First-principles data

compound & symmetry & case & theory & computed lowest direct band-gap energy E_dir [eV] \\
\hline
trigonal LaCaNaF6 & P3, No. 143 & (0001) plane strained biaxially by -2% & AM05 & 6.790 \\